* a-InGaZnO₄, Zn atom (bonded to 4 O and 1 H; to 5 O without the defect; 2.15 Å from the defect) at an O vacancy holding one H (charge +1; as H on metal; the missing O was bonded to 1 In, 2 Ga and 1 Zn; nearest metals Ga at 1.8 Å, Zn at 2.1 Å, In at 2.3 Å, Ga at 2.3 Å and Ga at 3.4 Å): DFT (r2SCAN) (remark: not checked against measurements; a learned potential made the glass; without the cell's charged background, about 0.2 eV higher per unit of positive charge; with the core hole its sign may differ) initial-state Zn 1s binding-energy shift (relative to its element's mean in the defect-free film) 0.23 eV, initial-state Zn 1s binding-energy shift (relative to the same atom without the defect) 0.50 eV
* amorphous In-Ga-Zn oxide (In:Ga:Zn = 1:1:4), Zn atom (bonded to 4 O and 1 H; to 5 O without the defect; 1.83 Å from the defect) at interstitial H (charge -1; as H on metal; nearest metals Zn at 1.7 Å, Zn at 1.8 Å, Zn at 2.4 Å, Zn at 2.6 Å and Zn at 2.6 Å): DFT (r2SCAN) (remark: not checked against measurements; a learned potential made the glass; usually not the lowest form at this charge; without the cell's charged background, about 0.2 eV higher per unit of positive charge; with the core hole its sign may differ) initial-state Zn 1s binding-energy shift (relative to its element's mean in the defect-free film) 0.38 eV, initial-state Zn 1s binding-energy shift (relative to the same atom without the defect) 0.21 eV